Simulation summary

Compound, Symmetry, Method, Remark, ΔHf [eV/atom]
Sc4GeN3, P63/mmc, vdW-DF-cx, doubtful: it includes the strain energy of another functional's geometry, -1.8
AlV3Ti2, "Amm2, orthorhombic", PET-MAD-S 1.6 (machine-learned potential), -, -0.1
PdAuIn2, P-3m1, r2SCAN, -, -0.4
InScSi2O7, "Imma, orthorhombic", LDA, doubtful: it includes the strain energy of another functional's geometry, -3.0